Calculated properties

According to rev-vdW-DF2//r2SCAN+rVV10, the reaction Ni(hfac)* + Hhfac(g) → Ni(hfac)2* + H* (on O) at a top Ni atom (originally bonded to 5 O) on clean NiO(100) (surface unit cell of 1.38 nm²) (remark: not checked against measurements; crowded by its periodic images) has a reaction energy of the ligand's uptake of -1.43 eV.
At the r2SCAN+rVV10 level, the reaction Li* + CO(g) → Li(CO)* at a top Li atom (originally bonded to 5 F) on (100)-oriented LiF surface (surface unit cell of 1.18 nm²) (remark: not checked against measurements) shows a reaction energy of the ligand's uptake of -0.16 eV.
According to rev-vdW-DF2//r2SCAN+rVV10, the reaction HfCl* + F* + HCl(g) → HfCl2* + HF(g) at the added Hf atom (originally bonded to 6 F) on (100) HfF4 with one additional HfF4 unit (surface unit cell of 1.52 nm²) (remark: not checked against measurements) has a reaction energy of the ligand's uptake of 0.38 eV.
At the rev-vdW-DF2//r2SCAN+rVV10 level, the reaction Cu* + HCOOH(g) → Cu(HCOO)* + H* (on O) at a top Cu atom (originally bonded to 3 O) on clean CuO(111) (surface unit cell of 1.39 nm²) (remark: not checked against measurements; its electronic state is in doubt; r2SCAN+rVV10 distorts this crystal's cell) shows a reaction energy of the ligand's uptake of -1.55 eV.
At the RPBE//r2SCAN+rVV10 level, the reaction HfCl2* + F* + HCl(g) → HfCl3* + HF(g) at a top Hf atom (originally bonded to 6 F) on amorphous-state HfF4 (surface unit cell of 1.39 nm²) (remark: not checked against measurements; a state may be metastable; one site of one small amorphous model) shows a reaction energy of the ligand's uptake of 0.53 eV.
At the ωB97M-V//r2SCAN+rVV10 level, the reaction ZrBr* + F* + HBr(g) → ZrBr2* + HF(g) at a top Zr atom (originally bonded to already come out onto the surface, 6.4 Å from its site, and has 6 F) on fluorinated (-111)-oriented slab of monoclinic ZrO2 with 18.0 × 10¹⁴ fluorine atoms per cm² (rebuilt surface, 1.33 nm² simulation cell) (remark: not checked against measurements; a state may be metastable; the surface has many rebuilt forms, and lower ones may exist; the surface is metastable, as it has a lower form) shows a reaction energy of the ligand's uptake of 0.26 eV.
According to r2SCAN+rVV10, the reaction Al(acac)2* + F* + Sn(acac)2(g) → Al(acac)3* + SnF(acac)(g) at a top Al atom (originally bonded to 3 O and 3 F) on fluorinated α-Al2O3 (0001) surface with an F coverage of 15.3 nm⁻² (surface unit cell of 1.37 nm²) (remark: not checked against measurements; a state may be metastable) has a reaction energy of the ligand's uptake of 0.50 eV.
At the rev-vdW-DF2//r2SCAN+rVV10 level, the reaction Zn* + iPrOH(g) → Zn(OiPr)* + H* (on O) at a top Zn atom (originally bonded to 3 O) on bare wurtzite ZnO(10-10) (1.34 nm² cell) (remark: not checked against measurements) shows a reaction energy of the ligand's uptake of -1.31 eV.
According to r2SCAN+rVV10, the reaction Ru(CO)4* + CO(g) → Ru(CO)5* at the added Ru atom (originally bonded to 3 Ru) on Ru(0001) with an adatom (1.57 nm² cell) (remark: not checked against measurements; a state may be metastable; its electronic state is in doubt) has a reaction energy of the ligand's uptake of -1.03 eV.
According to r2SCAN+rVV10, the reaction Ni* + en(g) → Ni(en)* (en = ethylenediamine) at a top Ni atom (originally bonded to 5 Cl) on NiCl2(10-14) (1.44 nm² cell) (remark: not checked against measurements) has a reaction energy of the ligand's uptake of -2.23 eV.
According to r2SCAN+rVV10, the reaction Al(Me2amd)2* + F* + H(Me2amd)(g) → Al(Me2amd)3* + HF(g) (Me2amd = N,N'-dimethylacetamidinate) at a top Al atom (originally bonded to 4 F and 2 O) on amorphous-state AlOF (rebuilt surface, 1.39 nm² simulation cell) (remark: not checked against measurements; a state may be metastable; one site of one small amorphous model) has a reaction energy of the ligand's uptake of 1.46 eV.
At the rev-vdW-DF2//r2SCAN+rVV10 level, the reaction Sc* + F* + HI(g) → ScI* + HF(g) at a top Sc atom (originally bonded to 5 F) on ScF3(100) (5-fold-coordinated site) (surface unit cell of 1.62 nm²) (remark: not checked against measurements) shows a reaction energy of the ligand's uptake of 0.13 eV.
At the HSE06-D3(BJ)//r2SCAN+rVV10 level, the reaction In(NMe2)2* + F* + HNMe2(g) → In(NMe2)3* + HF(g) at a top In atom (originally bonded to 3 O and 3 F) on fluorinated bixbyite In2O3(111) with 3.4 F/nm² (surface unit cell of 1.78 nm²) (remark: not checked against measurements; a state may be metastable) shows a reaction energy of the ligand's uptake of 1.32 eV.
At the r2SCAN+rVV10 level, the reaction In(OCH3)* + F* + Si(CH3)3(OCH3)(g) → In(OCH3)2* + SiF(CH3)3(g) at a top In atom (originally bonded to 6 F) on (01-12)-oriented InF3 surface (surface unit cell of 1.17 nm²) (remark: not checked against measurements) shows a reaction energy of the ligand's uptake of -0.32 eV.
According to r2SCAN+rVV10, the reaction Pb* + F* + CH3OH(g) → Pb(OCH3)* + HF(g) at a top Pb atom (originally bonded to 7 F) on PbF2(111) in the β phase (surface unit cell of 1.35 nm²) (remark: not checked against measurements) has a reaction energy of the ligand's uptake of 0.52 eV.
According to r2SCAN+rVV10, the reaction Al(CH3)* + F* + Al(CH3)3(g) → Al(CH3)2* + AlF(CH3)2(g) at a top Al atom (originally bonded to 5 F) on α-AlF3(01-12), five-coordinated site (surface unit cell of 1.92 nm²) (remark: not checked against measurements; a state may be metastable) has a reaction energy of the ligand's uptake of 1.10 eV.
At the rev-vdW-DF2//r2SCAN+rVV10 level, the reaction Cu* + Hacac(g) → Cu(acac)* + 0.5 H2(g) at the added Cu atom (originally bonded to 3 Cu) on Cu(111) carrying one adatom (surface unit cell of 1.37 nm²) (remark: not checked against measurements) shows a reaction energy of the ligand's uptake of -0.80 eV.
According to r2SCAN+rVV10, the reaction Ga* + F* + Al(CH3)3(g) → Ga(CH3)* + AlF(CH3)2(g) at a top Ga atom (originally bonded to 3 F and 2 O) on fluorinated β-Ga2O3(010), θ(F) = 11.6 nm⁻² (surface unit cell of 1.37 nm²) (remark: not checked against measurements; the surface is metastable, as it has a lower form) has a reaction energy of the ligand's uptake of -1.11 eV.
At the HSE06-D3(BJ)//r2SCAN+rVV10 level, the reaction Si* + F* + Si(CH3)3(OCH3)(g) → Si(OCH3)* + SiF(CH3)3(g) at a top Si atom (originally bonded to 3 O and 1 F) on amorphous SiO2 with 4.1 F per nm² (1.45 nm² cell) (remark: not checked against measurements; one patch of a glass that a learned potential made) shows a reaction energy of the ligand's uptake of -0.24 eV.
At the rev-vdW-DF2//r2SCAN+rVV10 level, the reaction Co(PF3)* + PF3(g) → Co(PF3)2* at the added Co atom (originally bonded to 3 Co) on Co(0001) carrying one adatom (surface unit cell of 1.31 nm²) (remark: not checked against measurements; a state may be metastable) shows a reaction energy of the ligand's uptake of -1.32 eV.
According to rev-vdW-DF2//r2SCAN+rVV10, the reaction La* + F* + H(Me2amd)(g) → La(Me2amd)* + HF(g) (Me2amd = N,N'-dimethylacetamidinate) at a top La atom (originally bonded to 9 F) on (0001)-oriented LaF3 surface (surface unit cell of 1.33 nm²) (remark: not checked against measurements) has a reaction energy of the ligand's uptake of 0.93 eV.
At the ωB97M-V//r2SCAN+rVV10 level, the reaction Ca* + HCOOH(g) → Ca(HCOO)* + H* (on O) at a top Ca atom (originally bonded to 5 O) on clean CaO(100) (surface unit cell of 1.37 nm²) (remark: not checked against measurements) shows a reaction energy of the ligand's uptake of -2.30 eV.
According to RPBE//r2SCAN+rVV10, the reaction Ti* + F* + CH4(g) → Ti(CH3)* + HF(g) at a top Ti atom (originally bonded to 4 O and 2 F) on fluorinated anatase TiO2(101), with 10.3 F per nm² (1.16 nm² cell) (remark: not checked against measurements; a state may be metastable) has a reaction energy of the ligand's uptake of 2.10 eV.
According to r2SCAN+rVV10, the reaction Mg* + en(g) → Mg(en)* (en = ethylenediamine) at a top Mg atom (originally bonded to 5 Cl) on (10-14)-oriented MgCl2 surface (surface unit cell of 1.56 nm²) (remark: not checked against measurements) has a reaction energy of the ligand's uptake of -1.94 eV.
According to ωB97M-V//r2SCAN+rVV10, the reaction Sr* + F* + H(Me2amd)(g) → Sr(Me2amd)* + HF(g) (Me2amd = N,N'-dimethylacetamidinate) at a top Sr atom (originally bonded to 7 F) on (111)-oriented SrF2 surface (surface unit cell of 1.29 nm²) (remark: not checked against measurements) has a reaction energy of the ligand's uptake of 1.39 eV.
At the r2SCAN+rVV10 level, the reaction Y* + F* + HNMe2(g) → Y(NMe2)* + HF(g) at a top Y atom (originally bonded to 8 F) on (010)-oriented YF3 surface (surface unit cell of 1.66 nm²) (remark: not checked against measurements) shows a reaction energy of the ligand's uptake of 1.44 eV.
According to RPBE//r2SCAN+rVV10, the reaction IrCl2(PMe3)* + PMe3(g) → IrCl2(PMe3)2* at the added Ir atom (originally bonded to 3 Ir) on Ir(111) with an adatom (1.59 nm² cell) (remark: not checked against measurements; a state may be metastable) has a reaction energy of the ligand's uptake of -0.87 eV.
According to RPBE//r2SCAN+rVV10, the reaction Hf(acac)2* + F* + Hacac(g) → Hf(acac)3* + HF(g) at a top Hf atom (originally bonded to 5 F and 1 O) on amorphous HfO2 with 6.7 F per nm² (1.19 nm² cell) (remark: not checked against measurements; a state may be metastable; crowded by its periodic images; one patch of a glass that a learned potential made; the surface is metastable, as it has a lower form) has a reaction energy of the ligand's uptake of 1.37 eV.
According to ωB97M-V//r2SCAN+rVV10, the reaction Zr* + F* + H2(g) → ZrH* + HF(g) at a top Zr atom (originally bonded to already come out onto the surface, 6.4 Å from its site, and has 6 F) on fluorinated (-111)-oriented slab of monoclinic ZrO2 with 18.0 × 10¹⁴ fluorine atoms per cm² (rebuilt surface, 1.33 nm² simulation cell) (remark: not checked against measurements; includes a rearrangement of the surface; the surface has many rebuilt forms, and lower ones may exist; the surface is metastable, as it has a lower form) has a reaction energy of the ligand's uptake of 2.04 eV.
At the ωB97M-V//r2SCAN+rVV10 level, the reaction Ca* + F* + SiCl4(g) → CaCl* + SiFCl3(g) at a top Ca atom (originally bonded to 7 F) on (111)-oriented CaF2 surface (surface unit cell of 1.52 nm²) (remark: not checked against measurements) shows a reaction energy of the ligand's uptake of -0.72 eV.
According to RPBE//r2SCAN+rVV10, the reaction Ga(acac)2* + F* + Sn(acac)2(g) → Ga(acac)3* + SnF(acac)(g) at the added Ga atom (originally bonded to 6 F) on GaF3(01-12) with one added GaF3 unit (2.01 nm² cell) (remark: not checked against measurements; a state may be metastable; crowded by its periodic images) has a reaction energy of the ligand's uptake of 1.64 eV.
According to rev-vdW-DF2//r2SCAN+rVV10, the reaction Zr* + F* + Hacac(g) → Zr(acac)* + HF(g) at a top Zr atom (originally bonded to 6 F) on amorphous ZrF4 (1.39 nm² cell) (remark: not checked against measurements; one site of one small amorphous model) has a reaction energy of the ligand's uptake of -0.51 eV.